NiTeO3 (Pnma), temperature: 300, grain: 20, mass of: Te, mass: 72.6 / Boltzmann equation in r2SCAN+U, with Te's mass set to 72.6 / r2SCAN+U BTE mode-averaged phonon linewidth normalized by frequency at 300 K with mass substitution on one element 2.41 % / relative coherence contribution to the lattice thermal conductivity at 300 K (BTE, r2SCAN+U, mass of one element modified) 9.82 % / 4ph share of the total scattering rate of heat-carrying phonons at 300 K (r2SCAN+U phonon BTE, mass substitution on one element) 5.0 % / Λ50 at 300 K (phonon BTE, r2SCAN+U, mass of one element changed) 21.6 nm